Calculations on Ni migration by the vacancy mechanism in TiAlN2 (I41/amd) (an ordered alloy, on N's site, paired with a vacancy of N) with r2SCAN (remark: this method missed its lab check) yield a Q at fixed vacancy concentration of 2.63 eV.
Calculations on NH-precovered Mo(110) (7.1 NH per nm²) with adsorbed MoCl4 (1.12 nm² of surface per periodic cell) with r²SCAN+rVV10//rev-vdW-DF2 (remark: the same calculation in rev-vdW-DF2 missed its lab check on clean surfaces; the layer rearranges into a higher form than its reference, and a lower one may exist; it may split as it lands; the layer has a lower arrangement that the search missed; the search may have missed a lower arrangement of the layer) yield an adsorption energy, with more negative values meaning stronger binding of -5.05 eV.
With LC-ωPBE-D3(BJ)/SMD//B3LYP-D4, we obtain for the aqueous cleavage of the Si-O bond of Si(OSi(OH)3)2(OH)-OSi(OH)3 (a cluster model of SiO2) by acid hydrolysis with H3O⁺ (3 further explicit waters, etchant at 1 mol/L, an alternative to the lowest path found, direct path with no adduct) (remark: this method missed its lab check; probably too high, as the hydronium must stay beside the bond) a Gibbs energy of activation at 25 °C taken as the largest increase from the reactants or any preceding minimum of 101.5 kJ mol⁻¹.
With PBEsol + Boltzmann transport, we obtain for fcc Al(111) roughened by a two-layer-high mound of about one monolayer of its own atoms (111 Å² surface cell) (remark: the same calculation in r2SCAN missed its lab check) a 1 - p (0 for a specular surface) of 0.998 and a (ρ_film − ρ0)·t/2 for a thick film with two identical surfaces of 8.91 μΩ cm nm.
With transition-state theory on rev-vdW-DF2//r²SCAN+rVV10, we obtain for HfI4 adsorbed on a full inhibitor layer of 3-hexyne (bound by hexyne → C6H9* + ½ H2; 3.2 per nm²) on bare Ru(0001) slab (1.57 nm² surface unit cell, gas-phase pressure of 10 Pa) (remark: not checked against measurements; with estimated vibrations) a log10 θ_mol,eq (fractional, non-reactive) at 250 °C of -10.0.
Calculations on SiI2N(C(CH3)(NCH3))(CH3) adsorbed on Ni/Si-terminated NiSi(010) (axes b < a < c) with rev-vdW-DF2 yield a nearest-neighbour N_ads–Si_surf distance of 1.76 Å, a nearest-neighbour C_ads–Si_surf distance of 1.98 Å, a nearest-neighbour N_ads–Ni_surf distance of 2.19 Å, a nearest-neighbour Si_ads–Ni_surf distance of 2.21 Å, a nearest-neighbour I_ads–Si_surf distance of 2.73 Å and a longest C-N bond length in the adsorbate of 1.56 Å.
Calculations on an Al atom (in C2H7AlN; bonded to N and C, and to 2 O of the surface) of the adsorbed product of the step O-AlEt2* + NH3 → O-AlEt(NH2)* + C2H6 (earlier: AlEt3 monomer binds at O-H and loses Et as C2H6) on α-cristobalite SiO2(101) slab with single (Q3) silanols at a coverage of 4.9 nm⁻² (adsorption density 0.61 nm⁻²) with r²SCAN ΔSCF on r²SCAN+rVV10 geometries (remark: its lab check passed, but had no case like this; its calibration, in a metal, may not carry over; the product may have lower forms) yield an Al 2p3/2 core ionization energy (relative to the vacuum level of the surface with no adsorbate, calibrated using one experimental peak) of 79.34 eV.
With r²SCAN on r²SCAN+rVV10 geometries, we obtain for a surface Ti atom (bonded to 5 N, and to As of the adsorbate; 0.1 Å below the adsorbate-free surface's top heavy atom) beside intact adsorbed AsH3 on clean TiN(100) surface (adsorption density 0.86 nm⁻²) a ground-state QTAIM charge of Ti of 1.79 e and a final-state Bader charge of Ti, including the core-hole charge of 1.41 e.
With HSE06 on r²SCAN geometries, we obtain for an O atom (bonded to 1 In and 2 Zn at 1.89 to 2.09 Å) in amorphous InGaZnO4 quenched at 270 K/ps (defect-free, melt-quenched sample 2) (remark: such values missed their lab check; a learned potential made the glass) a C_Q(¹⁷O) of 1.81 MHz.
Calculations on polar orthorhombic (Pca21) ZrO2 with Ti on 25% of the cation sites (stress-free, one quasi-random Zr24Ti8O64 cell, lowest unconstrained path found for polarization reversal in 32 formula units) with PBEsol (remark: not checked against measurements; may be too low) yield a polarization switching barrier of 20.4 meV per formula unit.
Calculations on N on O's site in ZrO2 (P42/nmc) with r2SCAN (remark: this charge state isn't settled) yield a Bader charge on N for defect charge state q = +5 of 0.37 e, a Bader charge on N for defect charge state q = +4 of 0.07 e, a Bader charge on N for defect charge state q = +2 of -0.47 e, a Bader charge on N for defect charge state q = +1 of -0.96 e and a Bader charge on N for defect charge state q = -1 of -1.70 e.
With B3LYP-D4/C-PCM with no outer waters, we obtain for the aqueous [CoCl6]³⁻ ion (octahedral structure, 2S + 1 = 1) (remark: a closed shell was kept, though an open one is lower) a vibrational zero-point energy of 17.1 kJ mol⁻¹, a symmetric Co–L stretch frequency (harmonic) of 254 cm-1 and a number of atoms directly bonded to the cobalt atom of 6.
Calculations on single Li atom on free-standing monolayer 1H-WS2 with a V_WS3 vacancy complex (one W and three neighbouring S, cut from the upper face) (where the adatom comes to rest from above, 2D periodic sheet model with 77 atoms) with HSE06+rVV10 on r²SCAN+rVV10 geometries yield an absolute HOMO level on the vacuum scale, atom side of -5.36 eV and a LUMO energy relative to the vacuum level on the atom's side of -4.60 eV.
With HSE06, we obtain for N on O's site in amorphous In-Ga oxide (In:Ga = 1:2) (at an O site originally bonded to Ga at 1.78 Å, In at 2.05 Å, In at 2.12 Å) (remark: a learned potential made the glass; not checked against measurements, and a related check on crystals missed; the RPA puts such levels lower in energy; one site in one model; includes a lasting rearrangement of the glass) a trap depth Ec − Et (1+/1-) of 1.22 eV.
With r²SCAN+rVV10, we obtain for Sn adatom on a free-standing 1H-MoSe2 monolayer containing a single top-layer Se vacancy (at the top of the penetration barrier) a height above the mid-plane of the sheet of 0.87 Å, a QB(Sn) of 0.37 e, a Hirshfeld magnetic moment of Sn of 0.08 Bohr magnetons, a total magnetisation of 0 Bohr magnetons, a nearest-neighbour Sn–Mo distance of 2.56 Å and a nearest-neighbour Sn–Se distance of 2.73 Å.
Calculations on O2 as a molecular interstitial in an amorphous oxide with cation composition In:Ga = 1:1 (at a site beside a void where it rests at charge 0 as a triplet O2 molecule, with O bonded to In at 2.43 Å, and O bonded to In at 2.42 Å, Fermi level at the conduction band minimum, against O2 gas) with HSE06 (relaxed in HSE06) (remark: a learned potential made the glass; not checked against measurements, and a related check on crystals missed; without dispersion; one site in one model) yield an energy required to form the defect in charge state 0 of 1.86 eV, an energy required to form the defect in charge state -1 of 0.93 eV and an energy required to form the defect in charge state -2 of 0.74 eV.